Calculated properties

| compound | case | functional | remark | F 1s binding energy shift relative to F bonded to W in gas-phase WF6 (work function of the adsorbate-free surface added) [eV] |
|---|---|---|---|---|
| clean Ru(0001) surface | F atom (bonded to W, and to Ru of the surface; F-W 1.99 Å, F-surface Ru 2.25 Å; one of 3 alike) of intact adsorbed WF6, surface coverage 0.99 nm⁻² | RPBE ΔSCF on r2SCAN+rVV10 geometries | not checked against measurements | -4.22 |